DFT results

wurtzite ZnO in #186, Ag–Sn complex (AgZn–SnZn), charge +2, spin 1/2, about C1 symmetry, nucleus: Ag with 4 O at 2.03 to 2.51 Å, part of the defect and with the most spin by HSE06 (remark: transition-metal guests' couplings missed their lab check; the orbital term is left out, and may be large) → weakest principal component of the silver-107 hyperfine interaction 40.8 MHz, ¹⁰⁷Ag HFC tensor eigenvalue with the second-largest absolute value 65.7 MHz, largest-magnitude principal value of the ¹⁰⁷Ag hyperfine tensor 136 MHz, A_iso,cp(¹⁰⁷Ag) 15.8 MHz